CeTcPH (P4/nmm)
functional: r²SCAN
average interband dielectric loss factor ε″ over the 800–2500 nm band: 27